Computed values

Crystal  Space group  Functional  Result
Ti4Ru3Cu intermetallic  Fmmm  PET-OMAD-S (machine-learned potential)  isotropic shear modulus μ (Hill approximation) 74.40 GPa; aggregate Young's modulus Y (VRH) 196.8 GPa; highest Γ-point phonon frequency of the simulation cell 296.9 cm-1; energy relative to the Pmmm ordering 5.679 meV/atom; polycrystalline Poisson's ratio ν (Hill average) 0.323; longitudinal sound speed in the polycrystalline material 5.881 km/s
KSbSe2  P4/mbm  SevenNet-0 (machine-learned potential)  isotropic shear modulus μ (Hill approximation) 4.73 GPa; aggregate Young's modulus Y (VRH) 12.87 GPa; C11 23.76 GPa; C12 8.47 GPa; C13 5.91 GPa; C33 57.54 GPa
hafnium tin oxide HfSn2O6  P-31m  DFT (PBEsol)  isotropic shear modulus μ (Hill approximation) 100.9 GPa; aggregate Young's modulus Y (VRH) 259.1 GPa; C11 351.6 GPa; C12 159.2 GPa; C13 147.4 GPa
Co5Ni3Cu2  Amm2  SevenNet-l3i5 (machine-learned potential)  isotropic shear modulus μ (Hill approximation) 69.94 GPa; aggregate Young's modulus Y (VRH) 189.3 GPa; polycrystalline Poisson's ratio ν (Hill average) 0.353; longitudinal sound speed in the polycrystalline material 5.851 km/s; speed of sound (shear waves, polycrystal) 2.787 km/s; elastic-constant Debye temperature TD 419.3 K